formula, space group, functional, computed E_g [eV]
Zn5ReZr6, Cmmm, r2SCAN, 0.00
PdO2 (palladium dioxide), P-3m1, r²SCAN+rVV10, 1.16
TaTeSe, P-3m1, PBEsol, 0.00
ordered Ba0.5Sr0.5O, R-3m, DD-RSH-CAM with spin-orbit coupling, 5.28